{"compound": "Hf4O", "space_group": "Pm-3m, No. 221", "method": "r2SCAN", "density of states within about 0.4 eV of the Fermi level [states/eV per atom]": 0.667}
{"compound": "Ba3W2O9", "space_group": "R-3c, No. 167", "system": "substitutional gadolinium impurity at the barium site, 1-in-6 replacement", "method": "r2SCAN0", "calculated widest gap near the Fermi level [eV]": 3.867, "calculated gap between filled and empty levels [eV]": 2.043, "net spin moment of the cell [μB]": 6, "largest spin moment on one atom [μB]": 6.971}
{"compound": "ordered Hf0.5Zr0.5Se2I2", "space_group": "P1, No. 1", "method": "r2SCAN+D3(BJ)", "hole mass (harmonic mean over directions) [m_e]": 1.071, "energy of mixing from ZrSe2I2 and HfSe2I2 in the P-1 structure [meV/atom]": 0.149}
{"compound": "BaAgVTe3(001) surface", "space_group": "P21/m, No. 11", "system": "9.5 Å slab", "method": "HSE06", "magnetic moment [μB/atom]": 0.33}